DFT results

TaTiRu<sub>10</sub> (Imm2, no. 44) / HSE12s / volume per atom: 13.7 Å³/atom
HfTiW6 (Cmmm) / DFT (r2SCAN) / electron-phonon coupling constant λ: 0.456 / electron mean free path λ (300 K): 7.760 nm
Ca<sub>4</sub>ZnO<sub>5</sub> (I4, no. 79) / DFT (PBEsol) / theoretical direct band gap: 3.296 eV
Cu<sub>2</sub>SiO<sub>4</sub> (I-42d, no. 122), -0.8% biaxial strain in the (001) plane / DFT (PBEsol) (remark: without LO-TO splitting) / maximum zone-center phonon frequency (no LO-TO splitting): 852 cm-1
SnPbSi<sub>2</sub>O<sub>8</sub> (P2/m, no. 10) / DFT (r2SCAN) / hole conductivity effective mass (directional harmonic mean): 1.494 m_0 / G<sub>VRH</sub>: 116.4 GPa / aggregate Young's modulus Y (VRH): 300.1 GPa / Poisson's ratio (Hill): 0.289 / longitudinal wave velocity of the polycrystalline aggregate: 7.568 km s⁻¹ / v<sub>t</sub> (polycrystal): 4.123 km s⁻¹
WSTe (R3m), at 2 GPa / GW (G0W0 from PBE) / theoretical bandgap: 0.78 eV
TlCu<sub>2</sub>InCl<sub>6</sub> (R-3, no. 148) / evGW0@r2SCAN / theoretical bandgap: 3.27 eV
RbLi2BiBr6 (R-3) / PET-OMat-S (machine-learned potential) / c<sub>44</sub>: 3.53 GPa / maximum phonon frequency at Γ (simulation cell): 234.0 cm-1 / Poisson's ratio (Hill): 0.289 / longitudinal wave velocity of the polycrystalline aggregate: 2.248 km s⁻¹ / v<sub>t</sub> (polycrystal): 1.223 km s⁻¹ / Debye temperature from elastic constants: 122.6 K
Li<sub>2</sub>CaSe<sub>2</sub> (P-3m1, no. 164) / hybrid DFT (HSE06) / theoretical bandgap: 3.94 eV
AgF<sub>2</sub>H (P6<sub>3</sub>/mmc, no. 194) / PET-MAD-S 1.6 (machine-learned potential) / volume per atom: 13.8 Å³/atom
fluorite-type NiSi<sub>2</sub>, -1% biaxial strain in the (001) plane / GFN1-xTB (tight binding) / lowest zone-centre optic mode frequency (negative when imaginary): 150.3 cm-1
Sc3HF2Br3I3 (Cm) / r2SCAN+D3(BJ) / maximum phonon frequency at Γ (simulation cell): 957.6 cm-1 / ΔE<sub>mix</sub> vs. R3m ScHBrI and R3m ScFBrI: -2.835 meV/atom